Simulation summary

PBE predicts that diamond-cubic Ge (space group Fd-3m) has a polycrystalline Poisson's ratio ν (Hill average) of 0.204, a longitudinal acoustic velocity (polycrystalline average) of 4.870 km/s, an aggregate shear-wave velocity VS of 2.968 km/s and a θD from the mean sound velocity of 338.5 K. As measured, it has a Poisson's ratio of 0.273 (300 K), a longitudinal speed of sound of 5400 m/s (low frequency), a transverse speed of sound of 3.1 km/s (293 K) and a Debye temperature of 362 K (below 4 K).